According to r2SCAN on HSE06 geometries, Cr on Al's site in wurtzite AlN (P63mc) (charge +2, spin 1/2, about Cs symmetry, nucleus: Al with 4 N at 1.86 to 1.99 Å, 3.11 Å from the atom with the most spin, mean of 4 alike) (remark: the isotropic part lacks core polarization) has an isotropic ²⁷Al hyperfine coupling a of 14.9 MHz and an axial ²⁷Al hyperfine coupling b (A∥ = a + 2b) of 1.47 MHz.